{"formula": "trigonal MoSeS", "sg": "P-3m1", "case": "uniaxially strained by -1.5% along [11-20], zero transverse strain", "xc": "rev-vdW-DF2", "energy relative to the unstrained structure [meV/atom]": 3.002, "stress along the uniaxial loading direction (positive for tension) [GPa]": -3.191}
{"formula": "Bi2S3", "case": "atomically thin sheet, +2% equibiaxial in-plane strain", "xc": "PET-MAD-S 1.6 (machine-learned potential)", "energy relative to the unstrained structure [meV/atom]": 5.803, "avg. in-plane σ2D (tension > 0) [N/m]": 1.603}
{"formula": "rhombohedral Sb", "case": "strained +2.25% in shear between [0001] and [1-100]", "xc": "DFT (LDA)", "energy relative to the unstrained structure [meV/atom]": 1.942, "shear stress component [GPa]": 0.930}
{"formula": "InGaAlP3", "sg": "Cm", "case": "+1.6% biaxial strain in the (100) plane", "xc": "MACE-MPA-0 (machine-learned potential)", "energy relative to the unstrained structure [meV/atom]": 5.676, "mean in-plane stress (negative in compression) [GPa]": 2.474}
{"formula": "orthorhombic NbVTl6O8", "sg": "Amm2", "case": "+1.6% biaxial (001) strain at constant perpendicular cell length", "xc": "DFT (PBE)", "energy relative to the unstrained structure [meV/atom]": 0.705, "mean in-plane stress (negative in compression) [GPa]": 0.645}
{"formula": "HgTe", "sg": "F-43m", "case": "+2.4% uniaxial strain along [001]", "xc": "PBE+D3(BJ)", "energy relative to the unstrained structure [meV/atom]": 1.140, "stress along the uniaxial loading direction (positive for tension) [GPa]": 0.478}
{"formula": "Ge2SiN4", "sg": "P21/m", "case": "+1.5% biaxial strain in the (001) plane", "xc": "DFT (LDA)", "energy relative to the unstrained structure [meV/atom]": 6.365, "mean in-plane stress (negative in compression) [GPa]": 5.894}
{"formula": "tetragonal VTiHf2N4", "sg": "P4mm", "case": "uniaxial strain ε = -3.6% along [100]", "xc": "PET-OMat-S (machine-learned potential)", "energy relative to the unstrained structure [meV/atom]": 15.72, "stress along the uniaxial loading direction (positive for tension) [GPa]": -13.10}
{"formula": "orthorhombic NiPtGeSi", "sg": "Pmn21", "case": "(100) in-plane biaxial strain of +2.4%", "xc": "DFT (PBE)", "energy relative to the unstrained structure [meV/atom]": 9.179, "mean in-plane stress (negative in compression) [GPa]": 3.793}
{"formula": "MnFeBr4", "case": "sheet, +4% uniaxial strain in its plane, at right angles to a shortest lattice vector, other dimensions held", "xc": "DFT (LDA)", "remark": "doubtful: it includes the strain energy of another functional's geometry", "energy relative to the unstrained structure [meV/atom]": 15.79}
{"formula": "zincblende BP", "sg": "F-43m", "case": "uniaxial strain ε = -1.5% along [111]", "xc": "DFT (LDA)", "energy relative to the unstrained structure [meV/atom]": 3.460, "stress along the uniaxial loading direction (positive for tension) [GPa]": -6.604}
{"formula": "wurtzite GaP", "sg": "P63mc", "case": "-1% uniaxial strain along [11-20]", "xc": "SevenNet-0+D3(BJ) (machine-learned potential)", "energy relative to the unstrained structure [meV/atom]": 0.517, "stress along the uniaxial loading direction (positive for tension) [GPa]": -0.831}